Relaxed structures from a DFT study of Ni on Ge's site at the Lomer edge dislocation in Ge (Fd-3m)

They can include metastable forms and reference structures, such as a clean host or a free molecule. Learned potentials proposed many of the starting structures, and made any amorphous part.

The defect in the dipole's cell (Ge559Ni, charge -2), relaxed in r2SCAN:
560
Lattice="19.962 -20.1924 -2.0262 19.9653 20.1924 1.9898 0 0 16.0607" pbc="T T T"
Ge 30.616 -4.714 -0.317
Ge 28.589 -6.282 -0.053
Ge 26.414 -4.944 -0.062
Ge 34.806 -4.946 -0.061
Ge 20.046 -18.036 -0.018
Ge 22.15 -16.592 -0.02
Ge 18.169 -16.548 -0.014
Ge 20.492 -12.27 -0.019
Ge 24.501 -12.272 -0.023
Ge 16.587 -12.214 -0.014
Ge 12.658 -12.092 -0.012
Ge 10.645 -10.767 -0.01
Ge 14.662 -10.768 -0.013
Ge 18.559 -10.794 -0.016
Ge 22.5 -10.818 -0.023
Ge 26.566 -10.848 -0.027
Ge 8.648 -6.774 -0.008
Ge 12.643 -6.773 -0.012
Ge 16.52 -6.609 -0.014
Ge 20.399 -6.489 -0.021
Ge 24.44 -6.439 -0.031
Ge 32.632 -6.286 -0.045
Ge 10.645 -5.476 -0.01
Ge 6.784 -5.266 -0.007
Ge 14.507 -5.266 -0.013
Ge 18.357 -5.057 -0.019
Ge 22.34 -5.031 -0.028
Ge 9.399 -1.31 -0.009
Ge 11.892 -1.31 -0.011
Ge 5.636 -0.821 -0.004
Ge 15.655 -0.82 -0.016
Ge 1.604 -0.743 -0.002
Ge 19.689 -0.744 -0.02
Ge 23.733 -0.69 -0.031
Ge 37.488 -0.684 -0.04
Ge 30.613 -3.241 1.848
Ge 28.252 -1.957 1.939
Ge 32.968 -1.954 1.942
Ge 19.675 -19.446 1.989
Ge 22.333 -15.158 1.988
Ge 18.358 -15.133 1.993
Ge 20.394 -13.697 1.99
Ge 24.422 -13.738 1.984
Ge 16.516 -13.586 1.994
Ge 10.645 -9.43 1.998
Ge 14.662 -9.428 1.995
Ge 18.562 -9.399 1.991
Ge 22.506 -9.364 1.983
Ge 26.576 -9.337 1.976
Ge 30.61 -9.327 1.975
Ge 8.632 -8.105 2
Ge 12.658 -8.105 1.996
Ge 16.588 -7.981 1.993
Ge 20.491 -7.918 1.987
Ge 24.506 -7.911 1.975
Ge 28.587 -7.814 1.954
Ge 10.645 -4.173 1.997
Ge 6.87 -3.903 2
Ge 14.422 -3.903 1.995
Ge 18.176 -3.639 1.988
Ge 22.164 -3.596 1.98
Ge 26.288 -3.495 1.96
Ge 34.932 -3.494 1.959
Ge 8.873 -2.598 1.998
Ge 12.418 -2.6 1.997
Ge 5.19 -2.219 2.003
Ge 16.101 -2.218 1.991
Ge 20.054 -2.154 1.986
Ge 24.085 -2.112 1.975
Ge 37.134 -2.11 1.965
Ge 8.275 1.973 2.002
Ge 13.018 1.973 1.994
Ge 4.106 2.113 2.006
Ge 17.189 2.114 1.99
Ge 21.211 2.154 1.985
Ge 25.154 2.212 1.973
Ge 36.068 2.217 1.971
Ge 28.838 2.586 1.962
Ge 32.384 2.585 1.964
Ge 10.645 3.242 1.998
Ge 6.302 3.497 2.002
Ge 14.989 3.497 1.995
Ge 19.106 3.601 1.991
Ge 23.087 3.643 1.987
Ge 26.836 3.895 1.979
Ge 34.383 3.896 1.976
Ge 30.61 4.161 1.973
Ge 8.622 7.832 1.999
Ge 12.671 7.832 1.997
Ge 16.755 7.92 1.995
Ge 20.764 7.923 1.989
Ge 24.668 7.978 1.983
Ge 28.598 8.099 1.981
Ge 10.646 9.343 1.993
Ge 14.688 9.345 1.997
Ge 18.754 9.374 1.993
Ge 22.696 9.4 1.986
Ge 26.593 9.423 1.984
Ge 24.737 13.584 1.985
Ge 20.857 13.704 1.99
Ge 16.818 13.753 1.993
Ge 22.899 15.134 1.987
Ge 18.916 15.161 1.988
Ge 30.609 -4.77 3.929
Ge 20.042 -18.04 3.999
Ge 18.165 -16.552 3.999
Ge 22.146 -16.594 3.994
Ge 20.493 -12.269 3.996
Ge 24.502 -12.269 3.991
Ge 16.587 -12.215 4.002
Ge 12.657 -12.095 4.004
Ge 10.645 -10.768 4.005
Ge 14.66 -10.769 4.002
Ge 18.559 -10.794 3.999
Ge 22.501 -10.816 3.992
Ge 26.571 -10.84 3.986
Ge 8.647 -6.774 4.007
Ge 12.643 -6.772 4.003
Ge 16.521 -6.608 4
Ge 20.4 -6.489 3.994
Ge 24.436 -6.447 3.986
Ge 28.563 -6.307 3.972
Ge 32.656 -6.308 3.974
Ge 10.644 -5.475 4.005
Ge 6.782 -5.265 4.008
Ge 14.508 -5.265 4.002
Ge 18.358 -5.057 3.996
Ge 22.341 -5.03 3.99
Ge 26.408 -4.949 3.977
Ge 34.81 -4.948 3.975
Ge 9.399 -1.31 4.006
Ge 11.892 -1.31 4.005
Ge 5.634 -0.822 4.011
Ge 15.657 -0.821 3.999
Ge 1.6 -0.746 4.013
Ge 19.692 -0.747 3.995
Ge 23.737 -0.699 3.987
Ge 37.484 -0.696 3.977
Ge 27.841 -0.564 3.969
Ge 33.381 -0.562 3.974
Ge 7.863 0.556 4.009
Ge 13.427 0.557 4.002
Ge 3.757 0.694 4.013
Ge 17.534 0.695 3.997
Ge 21.579 0.746 3.993
Ge 25.611 0.821 3.984
Ge 35.61 0.824 3.98
Ge 29.364 1.312 3.981
Ge 31.857 1.312 3.983
Ge 10.646 4.779 4.006
Ge 6.437 4.96 4.009
Ge 14.857 4.96 4.003
Ge 18.923 5.035 3.999
Ge 22.899 5.058 3.994
Ge 26.749 5.26 3.985
Ge 34.471 5.26 3.983
Ge 30.611 5.464 3.981
Ge 8.593 6.312 4.006
Ge 12.698 6.312 4.004
Ge 16.831 6.455 4.003
Ge 20.862 6.496 3.998
Ge 24.739 6.607 3.991
Ge 28.615 6.766 3.987
Ge 32.606 6.768 3.985
Ge 18.75 10.828 4
Ge 22.694 10.796 3.994
Ge 26.593 10.764 3.991
Ge 14.681 10.854 4.002
Ge 24.669 12.212 3.992
Ge 16.75 12.28 3.997
Ge 20.764 12.275 3.996
Ge 12.671 12.375 3.984
Ge 19.092 16.598 3.996
Ge 23.08 16.553 3.995
Ge 21.201 18.038 3.995
Ge 19.674 -19.447 6.007
Ge 22.332 -15.159 6.002
Ge 18.356 -15.134 6.006
Ge 20.393 -13.697 6.002
Ge 24.422 -13.737 5.998
Ge 16.516 -13.586 6.01
Ge 10.645 -9.43 6.013
Ge 14.663 -9.427 6.009
Ge 18.563 -9.398 6.007
Ge 22.506 -9.364 6
Ge 26.576 -9.337 5.995
Ge 30.609 -9.331 5.994
Ge 8.632 -8.105 6.015
Ge 12.657 -8.104 6.011
Ge 16.588 -7.98 6.008
Ge 20.491 -7.917 6.003
Ge 24.506 -7.911 5.997
Ge 28.589 -7.815 5.993
Ge 10.645 -4.173 6.013
Ge 6.87 -3.903 6.015
Ge 14.423 -3.903 6.011
Ge 18.177 -3.639 6.004
Ge 22.163 -3.599 6
Ge 26.28 -3.498 5.995
Ge 34.94 -3.498 5.994
Ge 30.611 -3.244 5.994
Ge 8.873 -2.598 6.013
Ge 12.418 -2.6 6.012
Ge 5.189 -2.22 6.019
Ge 16.102 -2.218 6.007
Ge 20.055 -2.154 6.004
Ge 24.08 -2.111 6
Ge 37.138 -2.11 5.989
Ge 28.246 -1.966 5.993
Ge 32.973 -1.966 5.996
Ge 8.274 1.973 6.017
Ge 13.018 1.973 6.01
Ge 4.103 2.112 6.021
Ge 17.189 2.113 6.005
Ge 21.213 2.152 6.001
Ge 25.162 2.213 5.997
Ge 36.058 2.214 5.993
Ge 28.838 2.595 5.993
Ge 32.382 2.594 5.996
Ge 10.645 3.242 6.013
Ge 6.301 3.497 6.016
Ge 14.99 3.497 6.01
Ge 19.107 3.6 6.006
Ge 23.089 3.64 6.001
Ge 26.837 3.902 5.996
Ge 34.382 3.902 5.993
Ge 30.61 4.17 5.995
Ge 8.622 7.832 6.014
Ge 12.672 7.832 6.012
Ge 16.753 7.923 6.01
Ge 20.764 7.924 6.004
Ge 24.668 7.978 5.999
Ge 28.6 8.097 5.996
Ge 10.646 9.342 6.009
Ge 14.684 9.351 6.01
Ge 18.754 9.375 6.007
Ge 22.696 9.4 6.001
Ge 26.595 9.422 5.998
Ge 24.735 13.584 5.999
Ge 16.82 13.745 6.007
Ge 20.855 13.703 6.005
Ge 22.897 15.134 6.002
Ge 18.914 15.162 6.004
Ge 20.043 -18.039 8.015
Ge 22.147 -16.593 8.009
Ge 18.167 -16.549 8.013
Ge 20.492 -12.269 8.011
Ge 24.502 -12.269 8.005
Ge 16.587 -12.214 8.017
Ge 12.658 -12.092 8.019
Ge 10.644 -10.767 8.02
Ge 14.661 -10.768 8.016
Ge 18.559 -10.794 8.014
Ge 22.5 -10.817 8.007
Ge 26.57 -10.842 8.005
Ge 8.647 -6.774 8.022
Ge 12.643 -6.772 8.018
Ge 16.521 -6.608 8.016
Ge 20.4 -6.489 8.011
Ge 24.437 -6.446 8.008
Ge 28.564 -6.307 8.015
Ge 32.656 -6.308 8.017
Ge 10.644 -5.476 8.021
Ge 6.782 -5.265 8.023
Ge 14.508 -5.266 8.018
Ge 18.358 -5.057 8.013
Ge 22.341 -5.03 8.011
Ge 26.408 -4.948 8.014
Ge 34.81 -4.949 8.012
Ge 9.399 -1.31 8.021
Ge 11.892 -1.31 8.02
Ge 5.633 -0.822 8.027
Ge 15.657 -0.821 8.014
Ge 1.599 -0.747 8.03
Ge 19.692 -0.746 8.013
Ge 23.737 -0.698 8.012
Ge 37.483 -0.698 8.002
Ge 27.84 -0.563 8.015
Ge 33.38 -0.564 8.02
Ge 7.863 0.556 8.024
Ge 13.427 0.556 8.017
Ge 3.756 0.693 8.029
Ge 17.534 0.695 8.013
Ge 21.579 0.746 8.011
Ge 25.611 0.823 8.01
Ge 35.61 0.822 8.005
Ge 29.363 1.313 8.007
Ge 31.856 1.312 8.008
Ge 10.646 4.779 8.021
Ge 6.435 4.96 8.024
Ge 14.857 4.96 8.017
Ge 18.922 5.035 8.013
Ge 22.899 5.058 8.008
Ge 26.749 5.26 8.007
Ge 34.471 5.259 8.004
Ge 30.611 5.464 8.008
Ge 8.593 6.312 8.021
Ge 12.698 6.312 8.019
Ge 16.831 6.455 8.016
Ge 20.862 6.496 8.011
Ge 24.738 6.607 8.006
Ge 28.615 6.766 8.005
Ge 32.606 6.767 8.003
Ge 18.751 10.827 8.016
Ge 22.693 10.796 8.009
Ge 26.593 10.764 8.006
Ge 14.681 10.855 8.02
Ge 24.668 12.212 8.007
Ge 16.749 12.281 8.018
Ge 20.763 12.275 8.012
Ge 12.666 12.377 8.021
Ge 19.093 16.594 8.015
Ge 23.08 16.552 8.011
Ge 21.2 18.038 8.011
Ge 30.61 -4.77 8.058
Ge 19.677 -19.447 10.022
Ge 22.333 -15.158 10.017
Ge 18.358 -15.133 10.022
Ge 20.393 -13.697 10.017
Ge 24.423 -13.738 10.012
Ge 16.515 -13.587 10.025
Ge 10.645 -9.43 10.028
Ge 14.663 -9.427 10.024
Ge 18.562 -9.398 10.022
Ge 22.505 -9.364 10.015
Ge 26.574 -9.339 10.013
Ge 30.609 -9.328 10.013
Ge 8.631 -8.106 10.03
Ge 12.657 -8.105 10.026
Ge 16.587 -7.981 10.023
Ge 20.49 -7.918 10.019
Ge 24.505 -7.912 10.018
Ge 28.584 -7.818 10.029
Ge 10.645 -4.173 10.028
Ge 6.87 -3.903 10.03
Ge 14.423 -3.903 10.025
Ge 18.176 -3.639 10.02
Ge 22.165 -3.595 10.019
Ge 26.289 -3.494 10.029
Ge 34.932 -3.496 10.03
Ge 8.873 -2.598 10.029
Ge 12.418 -2.6 10.027
Ge 5.19 -2.22 10.035
Ge 16.101 -2.218 10.023
Ge 20.054 -2.154 10.021
Ge 24.084 -2.11 10.025
Ge 37.134 -2.111 10.014
Ge 28.252 -1.954 10.046
Ge 8.274 1.973 10.032
Ge 13.017 1.973 10.024
Ge 4.104 2.113 10.036
Ge 17.187 2.114 10.02
Ge 21.21 2.156 10.018
Ge 25.154 2.215 10.02
Ge 36.066 2.214 10.016
Ge 28.837 2.586 10.025
Ge 32.383 2.584 10.028
Ge 10.644 3.241 10.028
Ge 6.301 3.497 10.031
Ge 14.988 3.497 10.024
Ge 19.105 3.6 10.02
Ge 23.087 3.643 10.015
Ge 26.836 3.896 10.014
Ge 34.383 3.895 10.011
Ge 30.611 4.16 10.017
Ge 8.621 7.832 10.029
Ge 12.672 7.832 10.027
Ge 16.753 7.923 10.024
Ge 20.764 7.922 10.019
Ge 24.668 7.978 10.015
Ge 28.598 8.099 10.012
Ge 10.646 9.342 10.031
Ge 14.683 9.351 10.029
Ge 18.754 9.375 10.023
Ge 22.695 9.399 10.016
Ge 26.593 9.423 10.013
Ge 24.736 13.584 10.014
Ge 16.821 13.745 10.029
Ge 20.856 13.703 10.021
Ge 22.897 15.134 10.019
Ge 18.914 15.162 10.025
Ge 30.609 -3.242 10.139
Ge 32.967 -1.958 10.051
Ge 20.046 -18.036 12.029
Ge 22.15 -16.593 12.024
Ge 18.168 -16.549 12.028
Ge 20.492 -12.27 12.026
Ge 24.501 -12.272 12.02
Ge 16.587 -12.214 12.032
Ge 12.658 -12.092 12.034
Ge 10.645 -10.768 12.036
Ge 14.661 -10.768 12.032
Ge 18.559 -10.794 12.029
Ge 22.5 -10.818 12.022
Ge 26.566 -10.848 12.018
Ge 8.647 -6.774 12.037
Ge 12.642 -6.773 12.033
Ge 16.52 -6.608 12.031
Ge 20.398 -6.488 12.025
Ge 24.439 -6.439 12.022
Ge 28.586 -6.287 12.033
Ge 32.628 -6.282 12.04
Ge 10.644 -5.476 12.036
Ge 6.783 -5.265 12.039
Ge 14.507 -5.266 12.033
Ge 18.356 -5.057 12.028
Ge 22.339 -5.032 12.027
Ge 26.412 -4.946 12.05
Ge 9.399 -1.31 12.036
Ge 11.892 -1.31 12.035
Ge 5.636 -0.821 12.042
Ge 15.654 -0.82 12.029
Ge 1.603 -0.745 12.046
Ge 19.688 -0.744 12.027
Ge 23.733 -0.685 12.029
Ge 37.488 -0.689 12.02
Ge 7.864 0.556 12.04
Ge 13.425 0.557 12.032
Ge 3.759 0.694 12.044
Ge 17.53 0.696 12.028
Ge 21.575 0.747 12.024
Ge 25.619 0.822 12.022
Ge 35.603 0.819 12.019
Ge 29.358 1.278 12.025
Ge 31.859 1.276 12.026
Ge 10.646 4.779 12.035
Ge 6.437 4.96 12.039
Ge 14.856 4.96 12.032
Ge 18.921 5.035 12.027
Ge 22.898 5.058 12.024
Ge 26.749 5.258 12.022
Ge 34.471 5.258 12.019
Ge 30.611 5.469 12.02
Ge 8.594 6.312 12.037
Ge 12.698 6.312 12.035
Ge 16.831 6.454 12.03
Ge 20.862 6.495 12.027
Ge 24.738 6.605 12.021
Ge 28.613 6.767 12.019
Ge 32.608 6.768 12.016
Ge 18.75 10.827 12.032
Ge 22.693 10.795 12.024
Ge 26.593 10.764 12.021
Ge 14.68 10.855 12.039
Ge 24.668 12.212 12.022
Ge 16.749 12.281 12.04
Ge 20.763 12.275 12.029
Ge 19.093 16.597 12.035
Ge 23.081 16.553 12.027
Ge 21.201 18.037 12.029
Ge 34.803 -4.944 12.051
Ge 27.819 -0.594 12.09
Ge 33.395 -0.599 12.1
Ge 12.668 12.378 12.061
Ge 30.599 -4.714 12.305
Ge 19.68 -19.446 14.036
Ge 22.335 -15.158 14.032
Ge 18.358 -15.133 14.037
Ge 20.393 -13.698 14.034
Ge 24.423 -13.738 14.029
Ge 16.516 -13.587 14.039
Ge 10.645 -9.43 14.043
Ge 14.662 -9.427 14.04
Ge 18.561 -9.398 14.037
Ge 22.504 -9.365 14.03
Ge 26.569 -9.349 14.026
Ge 30.609 -9.321 14.025
Ge 8.631 -8.105 14.045
Ge 12.657 -8.104 14.041
Ge 16.587 -7.981 14.038
Ge 20.49 -7.918 14.033
Ge 24.503 -7.914 14.026
Ge 28.566 -7.827 14.022
Ge 10.646 -4.173 14.043
Ge 6.871 -3.903 14.046
Ge 14.421 -3.903 14.041
Ge 18.173 -3.637 14.035
Ge 22.159 -3.589 14.03
Ge 26.314 -3.424 14.022
Ge 34.907 -3.424 14.027
Ni 30.612 -3.16 14.024
Ge 8.874 -2.599 14.044
Ge 12.418 -2.6 14.042
Ge 5.193 -2.219 14.05
Ge 16.099 -2.218 14.037
Ge 20.049 -2.155 14.034
Ge 24.08 -2.115 14.028
Ge 28.428 -2.087 14.014
Ge 32.792 -2.084 14.037
Ge 37.138 -2.115 14.022
Ge 8.275 1.973 14.047
Ge 13.017 1.973 14.039
Ge 17.187 2.115 14.035
Ge 21.21 2.156 14.031
Ge 25.15 2.214 14.029
Ge 36.071 2.215 14.021
Ge 28.844 2.587 14.025
Ge 32.377 2.586 14.026
Ge 10.645 3.241 14.043
Ge 6.303 3.497 14.046
Ge 14.988 3.497 14.04
Ge 19.105 3.6 14.036
Ge 23.087 3.643 14.032
Ge 26.838 3.891 14.027
Ge 34.381 3.892 14.024
Ge 30.61 4.167 14.025
Ge 8.622 7.832 14.044
Ge 12.671 7.832 14.042
Ge 16.754 7.92 14.038
Ge 20.764 7.922 14.034
Ge 24.667 7.978 14.029
Ge 28.598 8.099 14.027
Ge 10.646 9.342 14.048
Ge 14.688 9.345 14.042
Ge 18.754 9.373 14.039
Ge 22.696 9.399 14.032
Ge 26.593 9.423 14.029
Ge 24.736 13.584 14.03
Ge 20.856 13.704 14.037
Ge 16.816 13.753 14.046
Ge 22.898 15.134 14.035
Ge 18.915 15.162 14.043
Ge 4.106 2.114 14.051
Ge 27.826 -0.6 15.95
Ge 33.405 -0.592 15.96
Ge 13.426 0.557 16.047
Ge 17.531 0.696 16.043
Ge 21.577 0.746 16.039
Ge 25.619 0.818 16.032
Ge 35.604 0.825 16.028
Ge 29.362 1.275 16.025
Ge 31.862 1.278 16.026
Ge 14.856 4.96 16.047
Ge 18.921 5.035 16.043
Ge 22.897 5.058 16.039
Ge 26.749 5.258 16.032
Ge 34.471 5.258 16.029
Ge 30.611 5.469 16.031
Ge 12.698 6.312 16.05
Ge 16.83 6.454 16.047
Ge 20.862 6.495 16.043
Ge 24.739 6.605 16.036
Ge 28.613 6.767 16.035
Ge 32.608 6.769 16.031
Ge 14.687 10.844 16.05
Ge 18.752 10.827 16.046
Ge 22.694 10.795 16.039
Ge 26.593 10.764 16.036
Ge 24.668 12.212 16.038
Ge 16.752 12.278 16.049
Ge 20.764 12.274 16.043
Ge 19.098 16.604 16.046
Ge 23.084 16.555 16.042
Ge 21.207 18.038 16.043
Ge 7.865 0.557 16.054
Ge 3.76 0.695 16.059
Ge 10.646 4.779 16.051
Ge 6.437 4.96 16.054
Ge 8.593 6.312 16.052
Ge 12.688 12.367 16.052
